| Crystal | Space group | System | Functional | Remark | Defect concentration for a 10% reduction in lattice thermal conductivity at 300 K [cm⁻³] | Defect concentration for a 50% reduction in lattice thermal conductivity at 300 K [cm⁻³] |
|---|---|---|---|---|---|---|
| 4H-SiC | P6_3mc | gold-on-carbon substitution (Au_{C}), 4H, hexagonal carbon site, +1 charge state, electron-phonon scattering neglected, isotropic average | PBEsol (partly with r2SCAN force constants) + T-matrix and Boltzmann transport | the same calculation in r2SCAN missed its lab check on dopants that give free carriers; the defect's scattering is probably a little low; from a small supercell, whose images affect the defect strongly | 1.1e+18 | 1.6e+19 |